Computed values

PdAuSb4 (P4/mmm); PET-OMat-S (machine-learned potential) (remark: without LO-TO splitting); maximum zone-center phonon frequency (no LO-TO splitting) 136 1/cm
CoNi5Al2 (I4/mmm); PBEsol (remark: without LO-TO splitting); maximum zone-center phonon frequency (no LO-TO splitting) 365 1/cm
trigonal BeCdHgTe₃ (P3m1); PBEsol (remark: without LO-TO splitting); maximum zone-center phonon frequency (no LO-TO splitting) 462 1/cm
hexagonal RbBeP (P6₃/mmc); optPBE-vdW (remark: without LO-TO splitting); maximum zone-center phonon frequency (no LO-TO splitting) 571 1/cm
rhombohedral NiMn₂TiO₆ (R3); PET-OMat-S (machine-learned potential) (remark: without LO-TO splitting); maximum zone-center phonon frequency (no LO-TO splitting) 646 1/cm
TaMoNiAl (F-43m); vdW-DF-C09 (remark: without LO-TO splitting); maximum zone-center phonon frequency (no LO-TO splitting) 314 1/cm
monoclinic Ti₃Nb₂Mo₂ (C2/m); PBEsol (remark: without LO-TO splitting); maximum zone-center phonon frequency (no LO-TO splitting) 257 1/cm
tetragonal TaTiNbMo₅ (I4mm); PET-OMat-S (machine-learned potential) (remark: without LO-TO splitting); maximum zone-center phonon frequency (no LO-TO splitting) 269 1/cm
orthorhombic Sc₂TaVO₈ (Amm2); SevenNet-0 (machine-learned potential) (remark: without LO-TO splitting); maximum zone-center phonon frequency (no LO-TO splitting) 887 1/cm
cubic CsLi₃Ta₄S₁₂ (Im3̄); PBEsol (remark: without LO-TO splitting); maximum zone-center phonon frequency (no LO-TO splitting) 433 1/cm
C8H18N2O4 (C2/m), at 6 GPa; rVV10 (remark: without LO-TO splitting); maximum zone-center phonon frequency (no LO-TO splitting) 3124 1/cm
K2FeSe2 (Ibam); PET-OMat-S (machine-learned potential) (remark: without LO-TO splitting); maximum zone-center phonon frequency (no LO-TO splitting) 220 1/cm
cubic Mg₂Cu (Fm3̄m), with the lattice vectors of Mg₂Ni; EAM (force field) (remark: without LO-TO splitting); maximum zone-center phonon frequency (no LO-TO splitting) 237 1/cm
tetragonal BaPbAg₂Te₂F₂ (P4mm); PET-MAD-S 1.6 (machine-learned potential) (remark: without LO-TO splitting); maximum zone-center phonon frequency (no LO-TO splitting) 246 1/cm
trigonal Co₈NiPd (P3m1); PET-OMat-S (machine-learned potential) (remark: without LO-TO splitting); maximum zone-center phonon frequency (no LO-TO splitting) 291 1/cm
C5H5ClIP (P21/m); PET-OMAD-S+D3(BJ) (machine-learned potential) (remark: without LO-TO splitting); maximum zone-center phonon frequency (no LO-TO splitting) 3095 1/cm